| Crystal | Space group | System | Method | Result |
|---|---|---|---|---|
| MoNbN₂ | Pmm2 | C(N) defect (next to 2 Mo and 4 Nb), C doping level: 12.5% | GGA-PBEsol | DOS within ~0.4 eV of E_F 0.322 states/eV per atom |
| Al₃GaZnMgO₈ | R3m | - | SevenNet-0 (machine-learned potential) | bulk elastic modulus 178 GPa |